First-principles data

1. SrPt3As (P4mm): linear response in PBEsol λ 1.00